Task: estimate the r2SCAN meta-GGA result for TiSn2 (Fddd).
Answer: CIELAB lightness L* 77, CIELAB a* 0.00, b* (CIELAB color) 4 and CIELAB chroma 4

Task: estimate the r2SCAN meta-GGA result for Ti2Rh3Pt3 (Pmmm).
Answer: CIELAB lightness L* 84, CIELAB a* 3, b* (CIELAB color) -5 and CIELAB chroma 6

Task: estimate the r2SCAN meta-GGA result for Ba2LaPt4Sn3 (P-4m2).
Answer: CIELAB lightness L* 72, CIELAB a* 2, b* (CIELAB color) 9 and CIELAB chroma 9

Q: What does r2SCAN meta-GGA give for FeAu (P4/mmm)?
A: The CIELAB lightness L* is 79, the CIELAB a* is 10, the b* (CIELAB color) is 11 and the CIELAB chroma is 14.

Q: What does r2SCAN meta-GGA give for Y5RuPd2 (Pbam)?
A: The CIELAB lightness L* is 74, the CIELAB a* is 3, the b* (CIELAB color) is 0.00 and the CIELAB chroma is 3.

Q: What does r2SCAN meta-GGA give for Ru2CrSb (Fm-3m)?
A: The CIELAB lightness L* is 78, the CIELAB a* is 1, the b* (CIELAB color) is 1 and the CIELAB chroma is 1.

Q: What does r2SCAN meta-GGA give for Pd4Ag4Au5 (I4/m)?
A: The CIELAB lightness L* is 82, the CIELAB a* is 1, the b* (CIELAB color) is 6 and the CIELAB chroma is 6.

Q: What does r2SCAN meta-GGA give for Ti3NbSn2C2 (P3m1)?
A: The CIELAB lightness L* is 73, the CIELAB a* is -1, the b* (CIELAB color) is -3 and the CIELAB chroma is 3.

Task: estimate the r2SCAN meta-GGA result for HoNiGa2 (Cmcm).
Answer: CIELAB lightness L* 78, CIELAB a* 4, b* (CIELAB color) 7 and CIELAB chroma 8

Q: What does r2SCAN meta-GGA give for ScVMn4 (R3m)?
A: The CIELAB lightness L* is 80, the CIELAB a* is -1, the b* (CIELAB color) is 5 and the CIELAB chroma is 5.

Q: What does r2SCAN meta-GGA give for Sr2AgO2F2 (I4/mmm)?
A: The CIELAB lightness L* is 47, the CIELAB a* is 43, the b* (CIELAB color) is 40 and the CIELAB chroma is 58.

Q: What does r2SCAN meta-GGA give for ScTa5C5 (C2/m)?
A: The CIELAB lightness L* is 74, the CIELAB a* is -2, the b* (CIELAB color) is 1 and the CIELAB chroma is 2.

Q: What does r2SCAN meta-GGA give for Ta2NbAu2 (I4/mmm)?
A: The CIELAB lightness L* is 77, the CIELAB a* is 0.00, the b* (CIELAB color) is -3 and the CIELAB chroma is 3.

Task: estimate the r2SCAN meta-GGA result for MgPdGa (P-6m2).
Answer: CIELAB lightness L* 82, CIELAB a* 3, b* (CIELAB color) 3 and CIELAB chroma 4

Q: What does r2SCAN meta-GGA give for ErRhSi (Pnma)?
A: The CIELAB lightness L* is 73, the CIELAB a* is -4, the b* (CIELAB color) is 2 and the CIELAB chroma is 5.

Q: What does r2SCAN+rVV10 give for La4SbAsS2 (P2/m)?
A: The CIELAB lightness L* is 59, the CIELAB a* is -3, the b* (CIELAB color) is -4 and the CIELAB chroma is 5.

Task: estimate the r2SCAN meta-GGA result for Sc4GeC2Sb (P-6m2).
Answer: CIELAB lightness L* 78, CIELAB a* 1, b* (CIELAB color) 7 and CIELAB chroma 7

Task: estimate the r2SCAN meta-GGA result for Y2Ni3PdGa4 (P-4m2).
Answer: CIELAB lightness L* 78, CIELAB a* 1, b* (CIELAB color) 2 and CIELAB chroma 2

Task: estimate the r2SCAN meta-GGA result for Ba3Zn2Si2 (C2/m).
Answer: CIELAB lightness L* 72, CIELAB a* -2, b* (CIELAB color) 4 and CIELAB chroma 4

Task: estimate the r2SCAN meta-GGA result for Pt3Cu5 (C2/m).
Answer: CIELAB lightness L* 82, CIELAB a* 1, b* (CIELAB color) 4 and CIELAB chroma 4

Q: What does r2SCAN meta-GGA give for LaIrAl4 (Cmcm)?
A: The CIELAB lightness L* is 79, the CIELAB a* is 1, the b* (CIELAB color) is 3 and the CIELAB chroma is 3.

Task: estimate the r2SCAN meta-GGA result for LaZnIn3 (I4mm).
Answer: CIELAB lightness L* 83, CIELAB a* 1, b* (CIELAB color) -2 and CIELAB chroma 2

Q: What does r2SCAN meta-GGA give for Na2ZnSn3 (Cm)?
A: The CIELAB lightness L* is 79, the CIELAB a* is 1, the b* (CIELAB color) is -6 and the CIELAB chroma is 6.

Task: estimate the r2SCAN meta-GGA result for Sc2Fe3Ge (P6_3/mmc).
Answer: CIELAB lightness L* 79, CIELAB a* 1, b* (CIELAB color) 1 and CIELAB chroma 1

Task: estimate the r2SCAN meta-GGA result for Pt5Cu4Ga (P4/mmm).
Answer: CIELAB lightness L* 80, CIELAB a* 3, b* (CIELAB color) 1 and CIELAB chroma 3

Task: estimate the r2SCAN meta-GGA result for Ni4PdAlAs (P4/mmm).
Answer: CIELAB lightness L* 83, CIELAB a* 2, b* (CIELAB color) 5 and CIELAB chroma 5

Q: What does r2SCAN meta-GGA give for BaPdP2 (Cmcm)?
A: The CIELAB lightness L* is 71, the CIELAB a* is 6, the b* (CIELAB color) is 13 and the CIELAB chroma is 14.

Q: What does r2SCAN meta-GGA give for La2Pd3PtGe4 (P-4m2)?
A: The CIELAB lightness L* is 75, the CIELAB a* is -3, the b* (CIELAB color) is 9 and the CIELAB chroma is 10.

Task: estimate the r2SCAN meta-GGA result for LaScS2 (R-3m).
Answer: CIELAB lightness L* 73, CIELAB a* 12, b* (CIELAB color) 47 and CIELAB chroma 48

Task: estimate the r2SCAN meta-GGA result for CaAu5In2 (Immm).
Answer: CIELAB lightness L* 88, CIELAB a* 0.00, b* (CIELAB color) 3 and CIELAB chroma 3

Q: What does r2SCAN meta-GGA give for Ca2RhPd (P4/mmm)?
A: The CIELAB lightness L* is 83, the CIELAB a* is 1, the b* (CIELAB color) is 11 and the CIELAB chroma is 11.

Q: What does r2SCAN meta-GGA give for BaSr2Mg3 (P4/mmm)?
A: The CIELAB lightness L* is 80, the CIELAB a* is -4, the b* (CIELAB color) is -1 and the CIELAB chroma is 4.